Calculated properties

## β-trisilicon tetranitride, H_i–Ti_Si pair, Cs geometry, charge q = -1
RPBE at r2SCAN's lattice results
bond length H-Ti (at the defect): 1.743 Å

## rock salt-type AlN:Mg,Zr (12.5% Mg, 12.5% Zr, relative to all cations), σ = 0, single SQS configuration, Al36Mg6Zr6N48
r²SCAN results
remark: the same calculation in r2SCAN+rVV10 missed its lab check
energy relative to the wurtzite phase: 214.6 meV per formula unit

## cuprite (dicopper oxide), H_i–Cl_O pair, lowest-energy configuration for each charge state
HSEsol results
remark: not checked against measurements
lowest principal value of the elastic dipole (positive if it expands the crystal) (charge 0): 3.8 eV
middle principal value of the elastic dipole (positive if it expands the crystal) (charge 0): 6.5 eV
highest principal value of the elastic dipole (positive if it expands the crystal) (charge 0): 9.4 eV

## hydroxylated monoclinic ZrO2(-111) with 4.5 bridging OH nm⁻², reaction C6H11* + H2O → C6H12O + H* at a full inhibitor layer of 3-hexyne (bound by hexyne + H* → C6H11*; 3.0 per nm²), supercell area 1.33 nm², p_gas = 10 Pa
transition-state theory on r2SCAN+rVV10 results
remark: this method missed its lab check on layers' densities and losses; a higher saddle may lie on the way; with estimated vibrations
log10 of the prefactor of the reaction from the adsorbed state in s⁻¹ (250 °C): 12.9
log10 of the rate constant of the reaction from the adsorbed state in s⁻¹ (250 °C): -13.0

## low-density amorphous structure of InGaZnO4 at 5.24 grams per cubic centimetre, O atom (bonded to 2 Ga and 1 Zn; 3.14 Å from the defect) at an O vacancy holding one H (charge -1; as H on metal; the missing O was bonded to 2 In, 1 Ga and 1 Zn; nearest metals Zn at 1.8 Å, Ga at 1.9 Å, In at 2.0 Å, In at 2.6 Å and In at 3.8 Å)
LAK on r2SCAN geometries results
remark: such values missed their lab check; a learned potential made the glass; it may ionize in a larger cell; metals trap two of the electrons, and in HSE06 such forms are almost never as stable as charge +1
quadrupole coupling C_Q of ¹⁷O: 4.53 MHz

## monoclinic gallia, Ar_i, optimal growth conditions for doping, Ar at 0 eV on a chemical-potential scale where the pure element is 0
r2SCAN with HSE06 band edges results
remark: a lower state may be missing; not checked against measurements
formation energy with Fermi level at valence band top (charge +1): 5.45 eV
formation energy with Fermi level at valence band top (charge 0): 6.66 eV
formation energy with Fermi level in mid gap: 6.66 eV

## the gas-phase dissociation MoOCl4⁺ → MoOCl3⁺ + Cl
ωB97M-V//ωB97X-D3(BJ) results
remark: not checked against measurements
dissociation energy at 0 K: 0.49 eV

## (101) surface of α-cristobalite SiO2 bearing 2.4 trimethylsiloxy and 2.4 OH groups per nm², etch step (*O)Si(CH3)3 + HI(g) → (*O)SiI(CH3)2 + CH4(g) (HI replacing CH3), A = 1.63 nm² per surface cell
r2SCAN+rVV10 results
Si-I distance at the transition state (a bond that the reaction forms): 3.30 Å
C-H distance at the transition state (a bond that the reaction forms): 1.16 Å
I-H distance at the transition state (a bond that the reaction breaks): 2.42 Å
Si-C distance at the transition state (a bond that the reaction breaks): 2.35 Å
lower bound on the transition state's imaginary frequency: 89 cm-1